{"formula": "amorphous InGaZnO4", "case": "In atom (bonded to 6 O; 2.65 Å from the defect) at an O vacancy holding two H (charge +2; as one H on metal and a hydroxyl; the missing O was bonded to 3 In and 1 Zn; nearest metals In at 1.8 Å, Zn at 2.0 Å, In at 2.4 Å, In at 2.6 Å and Ga at 3.5 Å)", "xc": "DFT (r2SCAN)", "remark": "not checked against measurements; a learned potential made the glass; includes a lasting rearrangement of the glass; without the cell's charged background, about 0.2 eV higher per unit of positive charge; with the core hole its sign may differ", "In 1s binding energy shift without final-state effects, relative to the In average in the defect-free film [eV]": 0.23, "initial-state ΔBE(In 1s) vs. the same atom without the defect [eV]": 0.18}